{"compound": "rutile-phase TiO2", "system": "(101) film strained 50% of the way to the lattice of IrO2, space group P21/c, the ideal rutile cell's axes", "method": "LDA", "remark": "the same calculation in r2SCAN+rVV10 missed its lab check; r2SCAN+rVV10 missed a lab check of how strain shifts anatase's soft mode; undoped rutile TiO2 comes out much too soft", "wavenumber of the soft transverse optical phonon polarised along a [cm⁻¹]": 127, "frequency of the b-polarised soft phonon [cm⁻¹]": 143, "frequency of the c-polarised soft phonon [cm⁻¹]": 127, "relative contribution of the soft mode to the lattice dielectric constant along a": 0.76, "relative weight of the soft mode in the phonon part of the permittivity (E ∥ b)": 0.96, "soft-mode fraction of the ionic dielectric constant along c": 0.26}